Computed values

SnO₂ (space group P6₂22) / r²SCAN / effective mass of electrons: 0.36 m_e; vs measured: SnO2 (P42/mnm): electron mass = 0.3 m_e (density-of-states)
Al₃In₂As₅ (space group C2), +2% biaxial strain in the (001) plane, other dimensions held / GGA-PBE / effective mass of electrons: 0.04 m_e
SnZnSi₂O₇ (space group C2) / GGA-PBE / effective mass of electrons: 0.38 m_e
ScLuSi₂O₇ (space group C2/c) / LDA / effective mass of electrons: 2.59 m_e
PtHfS₄ (space group P2/m) / LDA / effective mass of electrons: 0.43 m_e
Sn₄S₂SeTe (space group Pm) / LDA / effective mass of electrons: 0.18 m_e
LiNaP₂Se₄ (space group Cm), on the lattice of NaLiAs2Se4 / GGA-PBEsol / effective mass of electrons: 0.09 m_e
Al5PAs2Sb2 (space group Cm), +1.2% uniaxial strain along [001] / r²SCAN (remark: doubtful) / effective mass of electrons: 0.36 m_e
ZnCdMg₂O₄ (space group Pm), -1.6% biaxial strain in the (001) plane / AM05 / effective mass of electrons: 0.25 m_e
Li₈SiGeO₈ (space group Amm2), +1.6% uniaxial strain along [010] / GLLB-SC / effective mass of electrons: 0.72 m_e
SnZrPb₂O₆ (space group Amm2), -3% biaxial strain in the (100) plane, other dimensions held / GGA-PBEsol / effective mass of electrons: 0.32 m_e
Cu2CaSiTe4 (space group I-42m) / RPBE+D3 / effective mass of electrons: 0.58 m_e
Ge₃Si₁₃ (space group Cm), -0.8% biaxial strain in the (001) plane / GGA-PBEsol / effective mass of electrons: 0.27 m_e
AlLuO₃ (space group R3c) / LAK / effective mass of electrons: 0.41 m_e
Hf₂MgO₅ (space group Cmcm) / r²SCAN (remark: doubtful) / effective mass of electrons: 0.51 m_e
Pb₂SSe, nanosheet / r²SCAN (remark: doubtful) / effective mass of electrons: 0.16 m_e
MoWS₂Se₂ (space group Cm), -1.5% biaxial strain in the (100) plane / PBE+D3(BJ) (remark: doubtful) / effective mass of electrons: 0.52 m_e
Al₂B₄N₅P (space group Cm) / rev-vdW-DF2 / effective mass of electrons: 0.79 m_e
Al₃As₂Sb (space group Cm) / r²SCAN / effective mass of electrons: 0.32 m_e
WTiLi₂F₁₂ (space group R-3m), -3% biaxial strain in the (0001) plane / LDA (remark: doubtful) / effective mass of electrons: 5.90 m_e
B₆P₅N (space group Cm), +1.5% shear strain between [100] and [010] / GFN1-xTB (tight binding) / effective mass of electrons: 0.72 m_e
CdPb₃S₄ (space group R-3m), +1% biaxial strain in the (0001) plane / GGA-PBE / effective mass of electrons: 0.19 m_e
BiMnNa (space group P4/nmm), -0.75% biaxial strain in the (110) plane / r²SCAN (remark: doubtful: the result may have an error that comes from the set-up or the analysis) / effective mass of electrons: 0.99 m_e
Ga₂InN₃ (space group P6₃mc), -1% biaxial strain in the (0001) plane / GGA-PBE / effective mass of electrons: 0.08 m_e
Sn₃GeO₈ (space group P2), -1% uniaxial strain along [010] / rSCAN / effective mass of electrons: 0.21 m_e
ScNaTe₂ (space group I4/mcm), at 1 GPa / r²SCAN / effective mass of electrons: 0.68 m_e
CrO₃ (space group Ama2), -2.4% biaxial strain in the (001) plane / GGA-PBE (remark: doubtful: the k-points may have missed a band edge, or a crossing of bands) / effective mass of electrons: 6.01 m_e
HfSnO₃ (space group R-3), -3% biaxial strain in the (0001) plane / optB88-vdW / effective mass of electrons: 0.91 m_e
BiPb₂ScO₆ (space group Fm-3m) / AM05 / effective mass of electrons: 0.43 m_e
NbTaLi₂O₆ (space group R-3), +3% biaxial strain in the (0001) plane / GGA-PBEsol (remark: doubtful) / effective mass of electrons: 0.58 m_e
Li₂H₆SeSO₁₀ (space group P1), +1.6% biaxial strain in the (010) plane, other dimensions held / GGA-PBEsol / effective mass of electrons: 0.89 m_e
GeSi₅ (space group Pm), +2.4% shear strain between [010] and [001] / GGA-PBE / effective mass of electrons: 0.37 m_e